Computed values

Q: What does r2SCAN+DMFT at 600 K with no U on the anions give for tetragonal Sr2RhO4 (distrontium rhodate) [I4/mmm, tetragonal]?
A: The DMFT optical spectral weight below 0.5 eV relative to band theory is 69 %, the daylight transmittance at a film thickness of 10 nm from dynamical mean-field theory is 70.2 %, the solar absorptivity of the planar metal surface from dynamical mean-field theory is 77 %, the DMFT absorption coefficient at 633 nm is 13.7 per μm, the DMFT reflectance at 633 nm is 18 % and the calculated paramagnetic-state gap in the dynamical mean-field theory calculation of optical properties is 0.0 eV.

Q: What does r2SCAN meta-GGA give for hexagonal LuCu4In [P63mc, hexagonal]?
A: The formation energy is -0.29 eV/atom.

Q: What does r2SCAN meta-GGA give for Y3Zr2N4 [P-3m1]?
A: The shear modulus μ is 75 GPa and the E is 194 GPa.

Task: estimate the r2SCAN+rVV10 result for monoclinic LiSiS2 [P2/m, monoclinic].
Answer: shear modulus μ 27 GPa and E 67 GPa

Task: estimate the r2SCAN meta-GGA result for the (110) cubic Co7Ir surface [Fm-3m, cubic].
Answer: surface energy per unit area 2.61 J m⁻²

Q: What does r2SCAN meta-GGA give for cubic BaZn [Pm-3m, cubic]?
A: The bulk modulus B_0 is 23 GPa.

Q: What does HSE06 hybrid DFT give for LaFeTeO6 [P-31c]?
A: The calculated E_g (direct) is 3.85 eV and the calculated fundamental gap including spin–orbit effects is 3.78 eV.

Q: What does HSE06 hybrid DFT give for tetragonal KScTe4 [P4/nbm, tetragonal]?
A: The calculated E_g (direct) is 1.24 eV.

Task: estimate the r2SCAN meta-GGA result for the (111) tetragonal Ca3MgSe4 surface [P4/mmm, tetragonal].
Answer: surface energy per unit area 0.51 J m⁻²

Q: What does G0W0 from r2SCAN give for trigonal K4Hf5O12 [P-3m1, trigonal] (remark: or more)?
A: The m_h* (G0W0, heaviest direction) is 50 m_e.

Q: What does r2SCAN meta-GGA give for orthorhombic Pb(OH)I (lead hydroxyiodide) [Pnma, orthorhombic]?
A: The shear modulus μ is 11 GPa and the E is 29 GPa.

Q: What does r2SCAN meta-GGA give for tetragonal Ag2BeSnTe4 [I-4, tetragonal] (carriers: holes, per-atom: 0.05)?
A: The r2SCAN-calculated critical temperature for superconductivity at a hole doping level of 0.05 per atom is 0.0 K, the anisotropic T_c at a doping of 0.05 holes per atom (r2SCAN) is 0.0 K, the e-ph coupling parameter for 0.05 doped holes per atom using the r²SCAN functional is 0.24 and the ω_log (r2SCAN, 0.05 holes/atom) is 8.3 meV.

Q: What does r2SCAN meta-GGA give for tetragonal CaMg4Ga2 [P42/mnm, tetragonal]?
A: The calculated bandgap energy is 0.00 eV.

Q: What does r2SCAN+U with the gap of HSE06, with independent particles give for GdCuO2 [R-3m]?
A: The Im(ñ) of the film at 193 nm is 0.87 and the index of refraction of the film at 193 nm is 1.90.

Task: estimate the r2SCAN meta-GGA result for zirconium tin carbide MAX phase.
Answer: formation energy -0.88 eV/atom

Q: What does r2SCAN meta-GGA give for the (100) tetragonal NaAg4Ga2 surface [P42/mnm, tetragonal]?
A: The work function is 3.34 eV.

Q: What does HSE06 hybrid DFT give for Rb2TiO3 [Cmce]?
A: The calculated bandgap energy is 5.54 eV.

Task: estimate the r2SCAN+rVV10 result for CsBeF3 [Pnma].
Answer: ρ 3.76 g cm⁻³, decomposition energy (negative if stable) 5 meV/atom and E_coh per atom 4.86 eV/atom

Task: estimate the r2SCAN+rVV10 result for RbBiO2 [C2/c].
Answer: shear modulus μ 17 GPa and E 44 GPa

Task: estimate the r2SCAN meta-GGA result for Be5Te3Se2 [I-4m2].
Answer: ρ 4.75 g cm⁻³, decomposition energy (negative if stable) 34 meV/atom and E_coh per atom 3.71 eV/atom

Q: What does the Boltzmann equation for a metal (r2SCAN, scaled by Ziman's formula, with PBEsol's spin-orbit correction) give for monoclinic ScHf3Si4 [Pm, monoclinic]?
A: The electrical resistivity due to phonon scattering at 77 K in the Ziman approximation, using r2SCAN with any correction for spin-orbit interaction is 4.27 μΩ cm.

Task: estimate the r2SCAN meta-GGA result for the (101) orthorhombic LiSrAs surface [Pnma, orthorhombic].
Answer: surface energy per unit area 0.75 J m⁻²

Q: What does derived from AMSET without the carriers' screening of phonons (r2SCAN's bands fitted to HSE06's, with spin-orbit coupling), and from the phonons' Boltzmann equation (r2SCAN) give for orthorhombic K2AgSb [Cmcm, orthorhombic]?
A: The peak n-type ZT at 600 K with the lattice thermal conductivity scaled from 300 K is 0.425.

Q: What does HSE06 hybrid DFT give for tetragonal HgThV2O8 [I-4m2, tetragonal]?
A: The calculated E_g (direct) is 4.12 eV.

Q: What does r2SCAN meta-GGA give for the (104) tetragonal Mn3FeAl4 surface [P4/mmm, tetragonal]?
A: The surface energy per unit area is 1.56 J m⁻².

Q: What does r2SCAN meta-GGA give for the (111) orthorhombic Sc2SnSb surface [Cmcm, orthorhombic]?
A: The work function is 4.20 eV.

Q: What does r2SCAN+rVV10 give for rhombohedral ZnGa4Sb4Te [R3m, rhombohedral] (temperature: 300, grain: 20)?
A: The largest eigenvalue of κ_lat (r2SCAN, phonon BTE, T = 300 K) is 19.17 W/m·K, the isotopically pure average lattice thermal conductivity at 300 K (r2SCAN, BTE) is 18.35 W/m·K, the relative weight of four-phonon processes in the scattering of heat-conducting phonons at 300 K (r2SCAN Boltzmann transport) is 16.6 %, the r2SCAN BTE mean free path Λ_50 at 50% thermal conductivity accumulation at 300 K is 159.7 nm, the a-axis lattice thermal conductivity at 300 K (r2SCAN, phonon BTE) is 19.17 W/m·K and the b-axis κ_l at T = 300 K obtained by solving the BTE with the r²SCAN functional is 19.17 W/m·K.

Task: estimate the G0W0 from PBEsol result for Mn3Co20B6 [Fm-3m].
Answer: PBEsol+G0W0 quasiparticle lifetime of electrons 2 eV above the Fermi level 3.1 fs, PBEsol+G₀W₀ inelastic mean free path (IMFP) of 2 eV electrons 0.5 nm, PBEsol+G₀W₀ inelastic mean free path (IMFP) of 5 eV electrons 0.6 nm, quasihole lifetime at 2 eV from one-shot GW on top of PBEsol 2.2 fs, PBEsol+G₀W₀ inelastic mean free path (IMFP) of 2 eV holes 0.2 nm and majority-to-minority electron IMFP ratio λ↑/λ↓ at 2 eV from G₀W₀ with a PBEsol starting point 7.1

Task: estimate the r2SCAN meta-GGA result for cubic Hf3Al3N [Fd-3m, cubic].
Answer: r2SCAN BTE mean free path Λ_50 at 50% thermal conductivity accumulation at 300 K 59.5 nm and relative weight of four-phonon processes in the scattering of heat-conducting phonons at 300 K (r2SCAN Boltzmann transport) 2.8 %

Task: estimate the HSE06 hybrid DFT result for Li8SiO6 [P63cm].
Answer: formation energy -2.23 eV/atom

Q: What does r2SCAN+rVV10 give for tetragonal Ba2OTe [P4/nmm, tetragonal]?
A: The shear modulus μ is 18 GPa and the E is 47 GPa.

Task: estimate the r2SCAN meta-GGA result for orthorhombic Y2ZrN2 [Immm, orthorhombic].
Answer: magnetic moment per atom 0.00 Bohr magnetons per atom